First-principles data

## C2H2* → CHC* + H* on the Ni/Si-terminated NiSi(010) surface (lattice parameters b < a < c)
harmonic transition-state theory on optB88-vdW//rev-vdW-DF2 results
remark: the same calculation in rev-vdW-DF2 missed its lab check on barriers
log10 of the forward rate constant in s⁻¹ (200 °C): -1.5
log10 of the forward rate constant in s⁻¹ (300 °C): 1.1
log10 of the forward rate constant in s⁻¹ (400 °C): 2.9
log10 of the backward rate constant in s⁻¹ (300 °C, per site at unit coverages): 5.7
log10 of the reaction probability per collision from the gas (300 °C): 0.0

## dissociation of adsorbed COOH into adsorbed CO2 and H on Ru(0001)
harmonic transition-state theory on rev-vdW-DF2 results
remark: this method missed its lab check on barriers
log10 of the forward rate constant in s⁻¹ (200 °C): 4.8
log10 of the forward rate constant in s⁻¹ (300 °C): 6.2
log10 of the forward rate constant in s⁻¹ (400 °C): 7.2
log10 of the backward rate constant in s⁻¹ (300 °C, per site at unit coverages): 3.9

## surface reaction SiH4_ads + F_ads → SiH3_ads + HF_ads on Si-terminated Mo3Si(110)
harmonic transition-state theory on r2SCAN+rVV10//rev-vdW-DF2 results
remark: the same calculation in rev-vdW-DF2 missed its lab check on barriers
log10 of the forward rate constant in s⁻¹ (200 °C, per site at unit coverages): -5.5
log10 of the forward rate constant in s⁻¹ (300 °C, per site at unit coverages): -2.2
log10 of the forward rate constant in s⁻¹ (400 °C, per site at unit coverages): 0.1
log10 of the backward rate constant in s⁻¹ (300 °C, per site at unit coverages): 6.3

## elementary step CHCHCCCH2CHC* + O* → CCHCH2CCCHC* + OH* on Ir(111)
harmonic transition-state theory on RPBE//rev-vdW-DF2 results
remark: a much lower path may exist
log10 of the forward rate constant in s⁻¹ (200 °C, per site at unit coverages): -3.7
log10 of the forward rate constant in s⁻¹ (300 °C, per site at unit coverages): -0.7
log10 of the forward rate constant in s⁻¹ (400 °C, per site at unit coverages): 1.4
log10 of the backward rate constant in s⁻¹ (300 °C, per site at unit coverages): 3.4